* Cu2Zn0.25Fe0.75SiS4 (Pmn21), substitutionally disordered alloy: r²SCAN formation energy -0.60 eV/atom
* ordered In0.75Al0.25As (P-43m): r2SCAN+rVV10 formation energy -0.41 eV/atom
* Ir2CuO6 (P42/mnm): r²SCAN formation energy -0.84 eV/atom
* GaNi2O4 (Fd-3m): r²SCAN formation energy -1.48 eV/atom
* BN0.946P0.054 (P63/mmc), random alloy: r2SCAN+rVV10 (remark: The cell didn't keep the structure that is given, since its atoms moved up to 1.3 Å from their sites, the atoms of one kind of site moved 0.44 Å together and it was strained by 11%, so its values are those of a distorted form; The semilocal gap was 0.07 eV narrower at other k-points than at the end members' valleys, so the gap is too wide by about that) formation energy -1.27 eV/atom
* Zn4P6S18 (C2/m): r2SCAN+rVV10 formation energy -0.45 eV/atom
* Ge0.75V0.25S (Pnma), random alloy: r2SCAN+rVV10 (remark: The cell didn't keep the structure that is given, since its atoms moved up to 1.7 Å from their sites and it was strained by 5%, so its values are those of a distorted form) formation energy -0.42 eV/atom
* Ba3NbAsO8 (R-3m), random alloy: r²SCAN formation energy -2.84 eV/atom
* uranium diarsenide (UAs2) (P4/nmm): r²SCAN formation energy -0.89 eV/atom; vs observed: formation enthalpy -251 kJ/mol (298 K)
* RuCaB (P4/nmm): r2SCAN+rVV10 formation energy -0.32 eV/atom
* Cr3CAs (Cmcm): r²SCAN formation energy -0.11 eV/atom
* ZrY5N6 (C2/m): r²SCAN formation energy -1.98 eV/atom